DFT results

When Y$_2$HgGe$_2$ in P4/mbm is calculated with DFT (r2SCAN), the E$_{form}$ is -0.77 eV atom⁻¹.

We ran r²SCAN+rVV10 on ThSnPo in P4/nmm and found that its E$_{form}$ is -0.95 eV atom⁻¹.

When Fe2O3 in P21/c is calculated with r²SCAN+U, the E$_{form}$ is -1.65 eV atom⁻¹. Experimentally, Fe2O3 (haematite, R-3c) has a formation enthalpy of -824.2 kJ/mol, or -1.708 eV/atom (298.15 K).

When Na$_3$Hg in Fm$\bar{3}$m is calculated with DFT (r2SCAN), the E$_{form}$ is -0.13 eV atom⁻¹. Experiment gives Na3Hg (phase not stated) a formation enthalpy of -11.1 kcal/mol.

When CsK$_2$P$_{11}$ in R32 is calculated with r²SCAN+rVV10, the E$_{form}$ is -0.35 eV atom⁻¹.

When ZrCuSn in P6$_3$mc is calculated with DFT (r2SCAN), the E$_{form}$ is -0.42 eV atom⁻¹.

When LuAlCO in P3m1 is calculated with DFT (r2SCAN), the E$_{form}$ is -1.88 eV atom⁻¹.

We ran DFT (r2SCAN) on Ca$_4$HF$_8$ in R$\bar{3}$m and found that its E$_{form}$ is -3.89 eV atom⁻¹.

When Pb$_2$Ta$_3$S$_6$ in P$\bar{3}$m1 is calculated with vdW-DF-cx, the E$_{form}$ is -0.96 eV atom⁻¹.

We ran hybrid DFT (HSE06) on RbK3TiS4 in R3m and found that its E$_{form}$ is -1.41 eV atom⁻¹.

We ran DFT (r2SCAN) on Ta$_3$VN$_6$ in Cmm2 and found that its E$_{form}$ is -1.12 eV atom⁻¹.

When La$_4$O$_4$BrCl$_3$ in P4mm is calculated with DFT (r2SCAN), the E$_{form}$ is -3.45 eV atom⁻¹.

When LaB$_2$N$_3$ in Fdd2 is calculated with DFT (r2SCAN), the E$_{form}$ is -1.26 eV atom⁻¹.

When SrSc2Te4 in P2/c is calculated with r²SCAN+rVV10, the E$_{form}$ is -1.59 eV atom⁻¹.

When D03 LaMg$_3$ is calculated with DFT (r2SCAN), the E$_{form}$ is -0.15 eV atom⁻¹. Experiment gives it a formation enthalpy of -51.7 kJ/mol (DO3).

We ran r²SCAN+rVV10 on Ba$_2$HgAs$_2$ in Pmma and found that its E$_{form}$ is -1.04 eV atom⁻¹.

We ran DFT (r2SCAN) on LaCo$_2$B$_2$ in I4/mmm and found that its E$_{form}$ is -0.44 eV atom⁻¹.

When BaCu$_8$As$_4$ in I4/m is calculated with DFT (r2SCAN), the E$_{form}$ is -0.27 eV atom⁻¹.

We ran DFT (PBE) on Ac$_3$Ga in Cmcm and found that its E$_{form}$ is -0.21 eV atom⁻¹.

We ran DFT (r2SCAN) on CsAu$_2$Ga in R$\bar{3}$m and found that its E$_{form}$ is -0.29 eV atom⁻¹.

We ran DFT (r2SCAN) on NaN$_3$ in Cm and found that its E$_{form}$ is -0.10 eV atom⁻¹. In experiments on NaN3 (R-3m), the formation enthalpy is 21.25 kJ/mol (298 K).

When PdSeS in Pca21 is calculated with DFT (r2SCAN), the E$_{form}$ is -0.32 eV atom⁻¹.

We ran DFT (PBEsol) on CsHBr$_2$ in P4/mmm and found that its E$_{form}$ is -1.06 eV atom⁻¹.

We ran DFT (r2SCAN) on HfOsP in P$\bar{6}$2m and found that its E$_{form}$ is -0.95 eV atom⁻¹.